First-principles data

Task: estimate the HSE06 result for Pd_{Co} (11-fold site) in Zn₂Co₃Ge₂ in R3̄m (1 out of 12).
Answer: mean density of states in a window of roughly ±0.4 eV centred on EF 0.353 states/eV per atom

Task: estimate the GGA-PBEsol result for PdPt₃Te₈ in C2/m.
Answer: mean density of states in a window of roughly ±0.4 eV centred on EF 0.405 states/eV per atom

Task: estimate the optB88-vdW result for Cu_{Ti} in Ti₂C in I4₁/amd (1 out of 16).
Answer: mean density of states in a window of roughly ±0.4 eV centred on EF 0.676 states/eV per atom

Q: What does GGA-PBEsol give for Pd substituting for Pt (site 2 of 3) in MoPt5Cu4 in P4/mmm (10% Pd)?
A: The mean density of states in a window of roughly ±0.4 eV centred on EF is 0.882 states/eV per atom.

Task: estimate the GGA-PBEsol result for neutral v_{Al} (5-fold site) in Al₃GaLa in I4mm (45 atoms per supercell).
Answer: mean density of states in a window of roughly ±0.4 eV centred on EF 0.456 states/eV per atom

Q: What does OFR2 give for vanadium at a substitutional site in hexagonal close-packed Ru (4.17% V doping)?
A: The mean density of states in a window of roughly ±0.4 eV centred on EF is 0.836 states/eV per atom.

Q: What does SOGGA give for SnGa₂Co₃Ge in C2/c?
A: The mean density of states in a window of roughly ±0.4 eV centred on EF is 0.614 states/eV per atom, the spin polarisation near the Fermi level is -5.20 % and the maximum site-projected spin moment is 0.474 μB.

Q: What does r2SCAN+rVV10 give for neutral Ag_{Zn} (site 3 of 3) in Ga₃Zn₄AgSr₂ in P4̄m2 (30 atoms per supercell)?
A: The mean density of states in a window of roughly ±0.4 eV centred on EF is 0.381 states/eV per atom.

Task: estimate the r²SCAN result for InCa₅Si₂ in Fmmm.
Answer: mean density of states in a window of roughly ±0.4 eV centred on EF 0.563 states/eV per atom

Q: What does HSEsol give for Co_{Mn} in Heusler AlFe₂Mn in Fm3̄m (1 out of 8) (remark: not the ground state)?
A: The mean density of states in a window of roughly ±0.4 eV centred on EF is 0.501 states/eV per atom, the spin polarisation near the Fermi level is -46.57 %, the net spin magnetisation per cell is 63.91 μB and the maximum site-projected spin moment is 2.924 μB.

Task: estimate the GGA-PBEsol result for AlGaAsSb in Pmm2.
Answer: mean density of states in a window of roughly ±0.4 eV centred on EF 0.423 states/eV per atom

Q: What does LDA give for AlPtCa in Pbcm?
A: The mean density of states in a window of roughly ±0.4 eV centred on EF is 0.459 states/eV per atom.

Q: What does GGA-PBEsol give for PtLa in Cmcm?
A: The mean density of states in a window of roughly ±0.4 eV centred on EF is 0.680 states/eV per atom.

Q: What does SOGGA give for Zn₂PdMg₅ in Fmmm?
A: The mean density of states in a window of roughly ±0.4 eV centred on EF is 0.313 states/eV per atom.

Q: What does HSE12 give for neutral v_{N} (next to 5 Ti and 1 Zr) in Ti₃ZrN₂ in Amm2 (24 atoms per supercell)?
A: The mean density of states in a window of roughly ±0.4 eV centred on EF is 0.361 states/eV per atom.

Q: What does GGA-PBEsol give for Nb_{Ti} in Al₁₆Rh₇Ti₆ in Fm3̄m (1 out of 6)?
A: The mean density of states in a window of roughly ±0.4 eV centred on EF is 0.461 states/eV per atom.